Computed values

Compound & Space group & Theory & Mean radius of the first coordination shell around the iodine site [angstrom] \\
\hline
monoclinic barium lanthanum iodide (BaLaI5) & C2/c, monoclinic & HSE06 & 3.757 \\
monoclinic MoGaOI4 & C2, monoclinic & rVV10 & 2.792 \\
monoclinic AlSI & C2/m, monoclinic & r2SCAN+D3(BJ) & 2.468 \\